Calculated properties

DD-PBE0 on HSE06 geometries gives the vacancy-Si pair (Va_B–Si_B) in c-BN (charge +1, spin 3/2, about Cs symmetry, nucleus: B with 4 N at 1.53 to 1.58 Å, 3.1 Å from the atom with the most spin, mean of 4 alike) an a_iso(¹¹B) of -6.59 MHz, a ¹¹B anisotropic hyperfine constant b (A∥ = a + 2b) of 1.06 MHz, a ¹¹B quadrupolar coupling constant C_Q of 0.26 MHz and an integrated spin magnetization in the atom's Voronoi volume of -0.005 electrons.
r²SCAN+rVV10 on rescaled PBEsol geometries gives the [3-31]-oriented step edge on the (110) face of WSi2 (C11b type, unreconstructed surface, single-layer step) (remark: this method missed its lab check; not converged with the slab's thickness or the k-mesh; the unreconstructed terrace may be unstable against steps; sensitive to numerical error, as the lowest step costs so little) a ratio of this step's formation energy per unit length to that of the step along [1-10] of 352.05.
PBEsol ΔSCF on r²SCAN geometries predicts that the O-Li pair (O_N–Li_Al) in w-AlN (charge -1, atom: Li with 3 N at 1.98 to 2.01 Å and 1 O at 2.18 Å, part of the defect) (remark: such values missed their lab check, which had only other elements) has a ΔE_B(Li 1s) relative to Li_Al (q = -2) of 1.06 eV.
HSE06 at r²SCAN's lattice gives the Ni-Al pair (Ni_i–Al_Si) in diamond cubic Si (Cs-symmetric defect, net charge -1) a mean bond length d_Al–Si from the defect Al to its 2 nearest Si atoms (64-atom host supercell, 1×1×1 k-mesh) of 2.393 Å.
r²SCAN ΔSCF on r²SCAN+rVV10 geometries predicts that an N atom (in C12H31GaN3; bonded to 2 C and Ga; accepting an H bond from O) of reacted Ga(NEt2)3 (turned into C12H31GaN3 (with H from the slab, on O)) on α-cristobalite SiO2(101) with 4.9 Q³ silanols/nm² (areal coverage of 0.61 per square nanometer) (remark: its lab check passed, but had no case like this; other products may be lower) has a N 1s core-level binding energy (CLBE, from the surface's pre-adsorption vacuum level, aligned to one measured peak) of 403.66 eV.
HSE06 on r²SCAN geometries predicts that a Ga atom (neighbours O at 1.80, 1.84, 1.85 and 1.86 Å; nearest metal In at 2.97 Å; 4.5 Å from the defect) at an O vacancy holding one H (charge 0; as H on metal; the missing O was bonded to 2 Ga and 1 Zn; nearest metals Zn at 1.6 Å, Ga at 1.9 Å, Ga at 2.7 Å, Zn at 2.8 Å and Zn at 3.6 Å) in amorphous InGaZnO4 of low density (5.24 g/cm³) (remark: a learned potential made the glass; this form is never the stable one in HSE06) has a s-channel spin population in the atom's projector augmented-wave sphere of 0.002 electrons, a l = 1 projected spin population in the atom's PAW augmentation sphere of 0.002 electrons and an on-site d spin population (PAW sphere) of 0.001 electrons.
ωB97M-V/SMD//B3LYP-D4 with no outer waters gives [VO(H2PO4)(H2O)4]⁺(aq) (distorted octahedral, doublet, ligand bound by 1 phosphoryl O, protonated at phosphoryl O ×2; ligand, in any protonation state: phosphate) an E(HOMO) of -10.286 eV, a LUMO energy (may be a diffuse state) of 0.143 eV, an implicit-solvent free energy of solvation of -464.2 kJ/mol and a dipole moment (origin at the center of mass) of 19.84 D.
DFT-r2SCAN gives an O atom (bonded to 1 Ga and 2 Zn; 3.69 Å from the defect) at an O vacancy (charge 0; the missing O was bonded to 1 In, 1 Ga and 1 Zn; nearest metals Ga at 1.7 Å, Zn at 1.7 Å, In at 2.2 Å, In at 3.0 Å and Zn at 3.3 Å) in amorphous In-Ga-Zn-O (In:Ga:Zn = 2:1:3) (remark: such values missed their lab check; a learned potential made the glass) a ¹⁷O quadrupolar coupling constant C_Q of 4.83 MHz and a η_Q of 0.62.
BEEF-vdW on rescaled rev-vdW-DF2 geometries gives a single As-for-Ti substitution 0.4 Å under the mixed Si–Ti termination of TiSi(210) (lattice constants b < c < a) (remark: the same calculation in rev-vdW-DF2 missed its lab check on pure metals) an E_subst for As replacing Ti, with μ(As) = E(AsH3, gas) − (3/2)E(H2, gas) and μ(Ti) = E(solid Ti) per atom of 1.26 eV and a segregation energy E_seg with respect to the same type of site at a depth of 5.1 Å (negative if this site is favoured) of -2.00 eV.
DFT-r2SCAN predicts that boundary diffusion of B along the commensurate (coincidence) Rh(111)/3C-SiC(111) interface, Si termination (4:3 supercell match, relative rotation 30°, with the strain (0.7% and 0.7%) applied to SiC) (remark: this method missed its lab check; an idealized interface) has an E_seg relative to the most stable bulk Rh site (negative = bound) of -0.30 eV.
HSE06 on r²SCAN+rVV10 geometries gives polar orthorhombic (Pca21) HfO2 with Y on 6.25% of the cation sites and compensating vacancies on 1.56% of the O sites (clamped to the polar phase's (111) plane at -2% biaxial strain, in its own lowest orientation, one quasi-random Hf30Y2O63 cell) (remark: not checked against measurements) an energy of the highest filled state with respect to the polar Pca2_1 film's, with the anions as the alignment reference of 0.00 eV and a CBM position referenced to the CBM of the polar Pca21 film, using anion alignment of 0.00 eV.
r²SCAN+rVV10 predicts that a surface Al atom (bonded to 6 Ru and 3 Al, and to Ru of the adsorbate; 0.1 Å below the adsorbate-free surface's top heavy atom; one of 2 alike) beside intact adsorbed (2,4-dimethylpentadienyl)(ethylcyclopentadienyl)ruthenium on clean RuAl(110) slab (areal coverage of 1.00 per square nanometer) (remark: partly dissociated, with a bond stretched by over 18%) has a smallest bond length d(Al–Ru) of 2.48 Å, a max. Al-Ru bond distance of 2.66 Å, a minimum Al–Al bond length of 2.88 Å, a longest Al–Al bond length of 2.92 Å and an Al(surface)-Ru(adsorbate) bond distance of 2.55 Å.
DFT-HSE06 gives the Si-Ca pair (Si_Ga–Ca_Ga) in β-Ga2O3 (ground-state structure at each charge state q) (remark: not checked against measurements) a lowest eigenvalue of the elastic dipole tensor in charge state 0 (positive for lattice expansion) of 4.9 eV, a median of the three elastic dipole tensor eigenvalues for the defect with charge 0 (positive when the crystal tends to expand) of 9.1 eV and a highest principal component of the elastic dipole tensor, P_max (charge state 0, positive for expansion of the host) of 11.6 eV.
RPBE//rev-vdW-DF2 gives an adsorbate layer of CO on NiAl(100) with Al termination (slab cell with a surface area of 1.0 nm²) (remark: not checked against measurements; at best metastable in rev-vdW-DF2; a forced packing, past saturation) an E_ads per adsorbate at 14.1 nm⁻² (average, negative = bound) of -0.09 eV and an E_ads per adsorbate at 16.1 nm⁻² (average, negative = bound) of 0.26 eV.
DFT-r2SCAN predicts that substitutional Au on the Zr site in monoclinic ZrO2 [P21/c] (net magnetization 1 μB (q = +2), 0 μB (q = +1), metastable geometry for q = +1) (remark: one charge would lose its carrier to a band) has a configuration coordinate displacement ΔQ for the +2/+1 transition of 1.97 amu^½ Å and a maximum displacement of any atom between the q = +2 and q = +1 geometries of 0.16 Å.
optB88-vdW//rev-vdW-DF2 gives the reaction Ti(N(CH3)2)2Cl2* + SiCl3* → Ti(N(CH3)2)2Cl* + SiCl4* on Si/Ti-terminated Ti5Si3(0001) (remark: this method puts whole depositions too far uphill; the program warned about an electronic state) an energy change of the surface reaction, each species adsorbed on its own of 1.11 eV.